Simulation summary

- triclinic In2PbICl5 (space group P1): hybrid DFT (HSE06) (remark: doubtful: it includes the strain energy of another functional's geometry) energy of mixing from In2PbI6 and In2PbCl6 in the R3 structure 15.63 meV/atom
- triclinic In2PbI3Cl3 (space group P1): hybrid DFT (HSE06) (remark: doubtful: it includes the strain energy of another functional's geometry) energy of mixing from In2PbI6 and In2PbCl6 in the R3 structure 24.46 meV/atom